Simulation summary

formula, symmetry, case, method, isomer shift (IS) at the Sn site relative to CaSnO3 or SnO2 [mm/s], tin quadrupole splitting Δ [mm/s], tin electric field gradient (Vzz) [×10²¹ V/m²], Sn-site field-gradient asymmetry parameter
SnNb3P6O24, R3, 119Sn Mössbauer spectrum, DFT (r2SCAN), -0.38, -0.06, 0.76, 0.00
Sn4Ga4Sr, P42/nmc, 119Sn Mössbauer spectrum, DFT (r2SCAN), 2.64, 0.59, -6.84, 0.50
AgSnSbS4, Imma, 119Sn Mössbauer spectrum, DFT (r2SCAN), 1.20, 0.48, -5.66, 0.36
Sn3Y5Ge, P63/mcm, 119Sn Mössbauer spectrum, DFT (r2SCAN), 1.83, -0.72, 8.47, 0.43
SnZnMg6, P4/mmm, 119Sn Mössbauer spectrum, DFT (r2SCAN), 2.06, -0.45, 5.46, 0.00
SnRbGeTe3, Cmcm, 119Sn Mössbauer spectrum, r2SCAN+rVV10, 3.64, 0.39, -4.70, 0.20
Cs2SnSb2, Ibam, 119Sn Mössbauer spectrum, r2SCAN+rVV10, 1.89, -0.04, 0.53, 0.09
SrNiSnAs, Cmcm, 119Sn Mössbauer spectrum, DFT (r2SCAN), 1.79, 1.18, -14.2, 0.17